| crystal | case | theory | remark | valence band offset of silicon with amorphous SiO2, as VBM of silicon minus VBM of the amorphous SiO2 [eV] | E_CBM(a-SiO2) − E_CBM(Si) [eV] |
|---|---|---|---|---|---|
| HfO2/SiO2 bilayer on Si(110) | interface 1, the upper (110) face of Si against SiO2 | TASK | one small model of the interface; the same calculation in HSE06 missed its lab check | 3.36 | 4.13 |